Simulation summary

We ran optB88-vdW//rev-vdW-DF2 on Zr(CH3)Br3 adsorbed on Al-terminated D023-ZrAl3(110) (remark: the same calculation in rev-vdW-DF2 missed its lab check) and found that its ΔE$_f$ [Zr(s), HBr(g), CH$_4$(g), H$_2$(g) reference] is -6.19 eV.

When SiO$_2$/GaN(1$\bar{1}$00) interface with a nearby nitrogen vacancy (1.8 Å into the GaN from interface 2, at a site bonded to 4 Ga, Fermi level at the VBM of GaN, against N2 molecules) is calculated with HISS (remark: one site in one model; the defect moves or rebonds away from this site; a charge may be bound only by the small cell; not checked against measurements), the E^f (q = +3) is -3.73 eV.

When an O vacancy near the interface of HfO2/SiO2 on Si(001) (model 2) (1.0 Å into the amorphous SiO2 from interface 3, the second interface of SiO2 with HfO2, at a site bonded to 2 Si, Fermi level at the VBM of Si, against O2 molecules) is calculated with r2SCAN (remark: one site in one model; not checked against measurements), the E^f (q = +1) is 6.69 eV and the E^f (q = 0) is 5.82 eV.

We ran RPBE//rev-vdW-DF2 on CH$_2$OH/Ir(211) with 1.6 EtCp nm⁻² preadsorbed (surface cell area 1.82 nm²) (remark: the same calculation in rev-vdW-DF2 missed its lab check on clean surfaces) and found that its ΔE$_f$ (vs. CH$_4$(g), H$_2$O(g), H$_2$(g)) is 1.26 eV.

When cyclo[C(O)CHCHCHCHCH] adsorbed on Rh(100) is calculated with rev-vdW-DF2 (remark: this method missed its lab check), the ΔE$_f$ (vs. H$_2$O(g), CH$_4$(g), H$_2$(g)) is 4.47 eV.

We ran RPBE//rev-vdW-DF2 on CH$_3$CHOH* on cod-precovered Ru(0001) (1.3 cod/nm²) (1.59 nm² cell, cod: 1,5-cyclooctadiene) (remark: the same calculation in rev-vdW-DF2 missed its lab check on clean surfaces) and found that its ΔE$_f$ (vs. CH$_4$(g), H$_2$O(g), H$_2$(g)) is 2.72 eV.

We ran HSE06 on an O vacancy holding one H in amorphous SnO2 (mean over 7 sites with 3 Sn around the site, Fermi level at the conduction band minimum, against ½O2 and ½H2) (remark: a learned potential made the glass; not checked against measurements) and found that its defect formation energy E^f[X^q] for q = +1 is 2.69 eV.

When interstitial O near the SiO$_2$ interfaces with the +c and −c polar faces of 4H-SiC (interface model 3) (1.0 Å into the amorphous SiO2 from interface 1, the Si face, (0001), of 4H-SiC against SiO2, bonded to 2 Si at charge 0, bonded to 2 Si at charge -2, Fermi level at the VBM of 4H-SiC, against O2 molecules) is calculated with r2SCAN (remark: one site in one model; its rebonding leaves an atom further out short of a bond; the defect moves or rebonds away from this site; not checked against measurements), the E^f (q = -1) is 0.01 eV.

We ran HISS on O_i near the SiO$_2$/Si$_{0.5}$Ge$_{0.5}$(001) interface, Si$_{0.5}$Ge$_{0.5}$ strained to Si (1.7 Å into the Si0.5Ge0.5 from interface 1, bonded to 2 Si at charge 0, bonded to 3 Si at charge -2, Fermi level at the VBM of Si0.5Ge0.5, against O2 molecules) (remark: one site in one model; its depth differs with its charge; not checked against measurements) and found that its E^f (q = -1) is 0.27 eV and its E^f (q = -2) is 1.03 eV.

When a single oxygen vacancy near the interface between (100)-oriented orthorhombic Hf$_{0.5}$Zr$_{0.5}$O$_2$ and the amorphous Al$_2$O$_3$ beneath it (1.9 Å into the amorphous Al2O3 from interface 2, at a site bonded to 3 Al, Fermi level at the VBM of orthorhombic Hf0.5Zr0.5O2, against O2 molecules) is calculated with r2SCAN (remark: one site in one model; a lower structure may be missing; not checked against measurements), the E^f (q = +2) is 0.58 eV.

We ran HISS on an O vacancy near the interface of amorphous La2O3 on amorphous HfO2 (2.3 Å into the amorphous La2O3 from interface 1, at a site bonded to 4 La, Fermi level at the VBM of amorphous La2O3, against O2 molecules) (remark: one site in one model; not converged with the cell's size; not checked against measurements) and found that its E^f (q = -2) is 15.86 eV.

When atomic H adsorbed on Al/Ni-terminated NiAl(110) precovered with 10.7 H per nm² (0.94 nm² cell) is calculated with RPBE//rev-vdW-DF2 (remark: the same calculation in rev-vdW-DF2 missed its lab check on clean surfaces), the formation energy relative to H$_2$(g) is 0.15 eV and the change in adsorbate binding energy from the clean surface (positive = weakened, negative = strengthened) is 0.32 eV.

We ran HISS on a missing Si atom close to the Si$_2$N$_2$O/Si(001) heterointerface (Si region, 5.0 Å from interface no. 2, 4 Si in the site's first coordination shell, ε$_F$ at the Si valence band top, atoms exchanged with elemental Si) (remark: one site in one model; a nearby site is lower; a lower state of another sort isn't counted; the carrier is trapped on other atoms nearby; not checked against measurements) and found that its E^f (q = -2) is 6.68 eV.

When CH3C(O)CHC(CH2)O adsorbed on Al/Cu-terminated η2-CuAl(001) (axes b < c < a) is calculated with RPBE//rev-vdW-DF2 (remark: the same calculation in rev-vdW-DF2 missed its lab check), the ΔE$_f$ (vs. CH$_4$(g), H$_2$O(g), H$_2$(g)) is 4.59 eV.

When Zn-site Al near the a-Al$_2$O$_3$/a-InGaZn$_4$O$_7$ interface (0.0 Å into the amorphous Al2O3 from interface 2, at a site bonded to 3 O, Fermi level at the VBM of amorphous InGaZn4O7, against fcc Al and hcp Zn) is calculated with HISS (remark: one site in one model; a hybrid's energy for a metal is a doubtful reference; not checked against measurements), the E^f (q = +1) is -5.47 eV.

When O interstitial defect in the vicinity of the monoclinic HfO$_2$(001)/a-SiO$_2$ interface (a-SiO$_2$ at 5.5 Å from interface 1, q = +2 with 1 bonded O, q = -2 with 2 bonded Si, Fermi level at E$_V$ of monoclinic HfO$_2$, against gas-phase O$_2$ molecules) is calculated with r2SCAN (remark: one site in one model; includes a wider rearrangement of the stack; the defect moves or rebonds away from this site; its depth differs with its charge; not checked against measurements), the E^f (q = +2) is -1.41 eV.